{"formula": "reaction [NbO(C2H3O2)(OH)2(H2O)2] + C2H4O2 ⇌ [NbO(C2H3O2)(C2H4O2)(OH)2(H2O)] + H2O in aqueous solution", "case": "ligand, in any protonation state: acetate", "xc": "ωB97M-V/SMD//B3LYP-D4 with no outer waters", "remark": "not checked against measurements, and ωB97M-V/SMD's mean absolute error on binding constants is 9.3 log units", "log10 of the equilibrium constant at 25 °C": -1.3, "standard Gibbs energy of reaction at 25 °C [kJ/mol]": 7.2}